Computed values

in-plane Co diffusion in the Σ5 (210)/[001] symmetric tilt GB of BCC Nb
functional: DFT (PBEsol)
remark: the same calculation in r2SCAN missed its lab check
ΔE for moving the solute from its most stable bulk Nb site to the segregation site (negative = downhill): -0.72 eV